formula & space group & method & energy of formation [eV per atom] \\
\hline
Zr3Mn2Au & P4/mmm & r2SCAN & -0.21 \\
TaMnFeGa & F-43m & r2SCAN & -0.12 \\
triclinic BaAu$_{6}$Ga$_{2}$Ge$_{2}$ & #2 & r2SCAN & -0.25 \\
Mn2CrGa & P4/mmm & r2SCAN & -0.12 \\